Simulation summary

crystal & symmetry & case & theory & WF [eV] \\
\hline
Mo-Ru compound MoRu$_7$ & P-6m2, hexagonal & (11-20)-oriented surface, t$_{film}$ = 6.8 Å & r2SCAN+SOC & 4.40 \\
BaZnAl3 & - & (100) film, about 13 Å thick, with Mg for the outermost Zn & GGA-PBEsol & 3.57 \\
strontium ruthenium germanide (SrRu$_2$Ge$_2$) & I4/mmm, tetragonal & (1 0 0)-oriented surface, t$_{film}$ = 4.3 Å & GGA-PBEsol & 3.95 \\
barium palladium silicide (BaPdSi$_3$) & I4mm, tetragonal & (1 0 0)-oriented surface, t$_{film}$ = 8.7 Å & LDA & 3.76 \\
Cu$_2$STe(1 1 0) surface & I-42d, tetragonal & t$_{film}$ = 3.9 Å & r²SCAN & 5.62 \\
titanium molybdenum niobium carbide (TiMo$_2$NbC$_4$) & C2/m, monoclinic & (0 1 0)-oriented surface, t$_{film}$ = 6.1 Å & HSE06 & 4.10 \\
Zr4N3 & I4/mmm & (100) surface, 11.4 Å film & HSE06 & 2.60 \\
lithium tantalum nitride (Li$_2$Ta$_3$N$_5$) & C2/m, monoclinic & (0 0 1)-oriented surface, t$_{film}$ = 9.6 Å & HSE06 & 2.97 \\
Pt-Au compound Pt$_4$Au$_5$ & I4/mmm, tetragonal & (1 1 0)-oriented surface, t$_{film}$ = 6.0 Å & r²SCAN & 5.68 \\
CaMgCu & P4/nmm & (100) surface, 4.2 Å film & SG4 & 2.68 \\
hafnium indium antimonide (Hf$_6$In$_5$Sb) & Cmmm, orthorhombic & (0 1 0)-oriented surface, t$_{film}$ = 19.8 Å & GGA-PBEsol & 3.91 \\
hafnium titanium chromium carbide (HfTi$_2$CrC$_4$) & C2/m, monoclinic & (0 1 0)-oriented surface, t$_{film}$ = 7.7 Å & GGA-PBEsol & 3.73 \\
La-Ni-Cu compound La$_3$NiCu$_3$ & C2/m, monoclinic & (0 0 1)-oriented surface, t$_{film}$ = 14.5 Å & SOGGA & 2.95 \\
silver hafnium chloride (Ag$_2$HfCl$_6$) & - & neutral hafnium-site vacancy in a sheet, cell size N$_{atoms}$ = 36 & r²SCAN & 6.67 \\
Mo-Pt-Ni compound MoPt$_3$Ni$_3$ & P6$_3$/m, hexagonal & (0001)-oriented surface, t$_{film}$ = 8.6 Å & GGA-PBEsol & 5.41 \\
delta-Al$_3$Pd$_2$(10-10) surface & - & t$_{film}$ = 18.2 Å & HSE06 & 4.51 \\